Within r2SCAN meta-GGA, the Hf-Si pair (Hf_Y–Si_Y) in bixbyite Y2O3 (charge 0, C1 symmetry, atom: the defect's Si, with 3 O and 3 Y as neighbours) is found to have a maximum eigenvalue of the atom's 3×3 on-site Hessian block (all other atoms frozen) of 30.7 eV/Å², an intermediate principal value of the onsite force-constant tensor Φ_ii (all other atoms clamped) of 27.9 eV/Å² and a self-force constant along the softest principal axis with the rest of the lattice frozen of 21.6 eV/Å².